Calculated properties

band alignment in G0W0 (on r²SCAN's bands) run on (100)-oriented cubic perovskite CsMgCl3 surface (remark: from the mean of two faces 1.8 eV apart; about 1.2 eV more on a face of like energy) finished: ionisation energy of the most stable surface (G₀W₀) = 8.76 eV, G0W0 electron affinity of the most stable surface = 1.21 eV
G₀W₀@r²SCAN, with the vacuum from r²SCAN run on (100)-oriented double perovskite Ba2ScSbO6 surface finished: ionisation energy of the most stable surface (G₀W₀) = 6.25 eV, electron affinity from one-shot GW = 0.17 eV